Computed values

[PBEsol on r²SCAN+rVV10 geometries] vacuum-separated ZrO2 (001) slab containing 6 cation layers and constructed from the monoclinic structure (space group P21/c), NH3 uptake: 2 per 27 Å² per face (remark: not checked against measurements; sensitive to the arrangement of H): magnitude of the vacuum potential step across the slab = 0.00 eV
[r²SCAN+rVV10] substrate-free Hf0.5Zr0.5O2 film 5 cation layers thick, cut parallel to the (101) plane of the tetragonal P42/nmc crystal, 4 NH-for-O substitution(s) per 45 Å² surface cell on each side, layer-by-layer Hf/Zr ordering, indices of the 3.6 × 3.6 × 5.2 Å bulk cell (remark: not checked against measurements; sensitive to the arrangement of H): magnitude of the vacuum potential step across the slab = 0.06 eV, change in ionization potential relative to the bare film (from the bulk VBM, averaged over both surfaces) = -1.65 eV
[PBEsol on r²SCAN+rVV10 geometries] freestanding HfO2 membrane with (010) faces and 6 cation layers, derived from the polar oIII polymorph (Pca2_1), polar axis [001], H2O-covered surfaces (2 H2O/26 Å² each) (remark: not checked against measurements; sensitive to the arrangement of H): magnitude of the vacuum potential step across the slab = 0.00 eV